{"formula": "bixbyite indium sesquioxide", "sg": "Ia-3, No. 206", "case": "F_i–H_i complex, charge 0, atom: F with 3 In at 2.14 to 2.43 Å and 5 O at 2.45 to 2.72 Å, part of the defect", "xc": "HSE06 ΔSCF on r²SCAN geometries", "remark": "such values missed their lab check, which had only other elements", "core-level F 1s binding-energy shift (relative to F on O's site at charge +1) [eV]": -1.65}
{"formula": "cubic Sc2O3", "sg": "Ia-3", "case": "F on O's site, charge -1, atom: F with 4 Sc at 2.14 to 2.60 Å and 4 O at 2.67 to 2.76 Å, part of the defect", "xc": "PBEsol ΔSCF on r²SCAN geometries", "remark": "such values missed their lab check, which had only other elements", "core-level F 1s binding-energy shift (relative to F on O's site at charge +1) [eV]": -0.84}
{"formula": "clean NiSi(010) slab (Miller indices referred to the Pnma cell with b shortest)", "case": "F atom (bonded to W; F-W 1.87 Å) of intact adsorbed WF6, coverage 0.89 per nm²", "xc": "RPBE ΔSCF on r²SCAN+rVV10 geometries", "remark": "not checked against measurements; the thin slab distorts; the surface is metastable, as it has a lower form; partly dissociated, with a bond stretched by over 18%; at best metastable, as a reacted form is lower", "core-level F 1s binding-energy shift (relative to F bonded to W in gaseous WF6, after adding the adsorbate-free surface's work function) [eV]": -4.39}
{"formula": "amorphous InGaZnO4 with 6.9 OH groups/nm²", "case": "F atom (bonded to Ga of the surface; accepting an H bond from O) of reacted F2 (split into F (on Ga and Zn) and F (on Ga)), coverage 0.86 per nm²", "xc": "PBEsol ΔSCF on r²SCAN+rVV10 geometries", "remark": "not checked against measurements; one small patch, and a learned potential made the glass; the surface is metastable, as it has a lower form; other products may be lower", "core-level F 1s binding-energy shift (relative to F bonded to F in gaseous F2) [eV]": -7.98}
{"formula": "clean TiN(100)", "case": "F atom (bonded to W; one of 2 alike) of intact adsorbed WF6, coverage 0.86 per nm²", "xc": "RPBE ΔSCF on r²SCAN+rVV10 geometries", "remark": "not checked against measurements", "core-level F 1s binding-energy shift (relative to F bonded to W in gaseous WF6, after adding the adsorbate-free surface's work function) [eV]": -6.79}
{"formula": "a-Al2O3 with F coverage of 7.2 nm⁻²", "case": "F atom (bonded to B, and to Al of the surface; one of 2 alike) of intact adsorbed BF3, coverage 0.90 per nm²", "xc": "r²SCAN ΔSCF on r²SCAN+rVV10 geometries", "remark": "not checked against measurements; one small patch, and a learned potential made the glass; the surface is metastable, as it has a lower form; a bond of the surface opens", "core-level F 1s binding-energy shift (relative to F bonded to B in gaseous BF3) [eV]": -1.29, "initial-state part of the F 1s shift (relative to F bonded to B in gaseous BF3) [eV]": 0.52, "final-state (screening) part of the F 1s shift (relative to F bonded to B in gaseous BF3) [eV]": -1.81}
{"formula": "clean MgO(100)", "case": "F atom (bonded to Mg of the surface) of reacted CF2 (split into CO (with O from the slab, on Mg) and 2 × F (on Mg)), coverage 0.71 per nm²", "xc": "HSE06 ΔSCF on r²SCAN+rVV10 geometries", "remark": "not checked against measurements; other products may be lower", "core-level F 1s binding-energy shift (relative to F bonded to C in gaseous CF2) [eV]": -8.75}
{"formula": "clean, distorted cubic TaN(100) surface", "case": "F atom (bonded to Ta of the surface; one of 2 alike) of reacted octafluorocyclobutane (split into C4F6 (on Ta) and 2 × F (on Ta)), coverage 0.65 per nm²", "xc": "RPBE ΔSCF on r²SCAN+rVV10 geometries", "remark": "not checked against measurements; the thin slab distorts; the surface is metastable, as it has a lower form; the slab is probably too thin, so it may be 0.4 eV off; other products may be lower", "core-level F 1s binding-energy shift (relative to F bonded to C in gaseous C4F8, after adding the adsorbate-free surface's work function) [eV]": -6.98}
{"formula": "Si0.5Ge0.5(100)-2×1 with 1 ML of H (one on every dimer atom)", "case": "F atom (bonded to Si of the surface; one of 2 alike) of reacted SF6 (split into F4S (with no bond to the surface) and 2 × F (on Si)), coverage 0.82 per nm²", "xc": "PBEsol ΔSCF on r²SCAN+rVV10 geometries", "remark": "not checked against measurements; one random arrangement of the alloy; other products may be lower", "core-level F 1s binding-energy shift (relative to F bonded to S in gaseous SF6) [eV]": -4.30}
{"formula": "baddeleyite (zirconium oxide)", "case": "F_O–V_O complex, charge -1, on the O site with 4 Zr at 2.15 to 2.27 Å and the O site with 3 Zr at 2.05 to 2.16 Å, atom: F with 3 Zr at 2.13 to 2.28 Å and 3 O at 2.54 to 2.71 Å, part of the defect", "xc": "PBEsol ΔSCF on r²SCAN geometries", "remark": "such values missed their lab check, which had only other elements", "core-level F 1s binding-energy shift (relative to F on O's site at charge +1) [eV]": -0.56}
{"formula": "germanium", "case": "Sn_Ge–F_i complex, at the measured lattice, charge -1, atom: F with 1 Sn at 2.33 Å and 9 Ge at 2.47 to 2.94 Å, part of the defect", "xc": "r²SCAN ΔSCF", "remark": "such values missed their lab check, which had only other elements; one k-point can split like atoms by about 0.3 eV", "core-level F 1s binding-energy shift (relative to interstitial F at charge -1) [eV]": 0.18, "initial-state part of the F 1s shift (relative to interstitial F at charge -1) [eV]": 0.11, "final-state (screening) part of the F 1s shift (relative to interstitial F at charge -1) [eV]": 0.07}
{"formula": "Mo(110) surface with a 1/2 ML (2×1) oxygen overlayer in threefold sites", "case": "F atom (bonded to 2 Mo of the surface; one of 2 alike) of reacted SF6 (split into F3S (on O) and 3 × F (on Mo)), coverage 0.89 per nm²", "xc": "r²SCAN ΔSCF on r²SCAN+rVV10 geometries", "remark": "not checked against measurements; other products may be lower", "core-level F 1s binding-energy shift (relative to F bonded to S in gaseous SF6, after adding the adsorbate-free surface's work function) [eV]": -5.81, "initial-state part of the F 1s shift (relative to F bonded to S in gaseous SF6, after adding the adsorbate-free surface's work function) [eV]": -1.73, "final-state (screening) part of the F 1s shift (relative to F bonded to S in gaseous SF6, after adding the adsorbate-free surface's work function) [eV]": -4.08}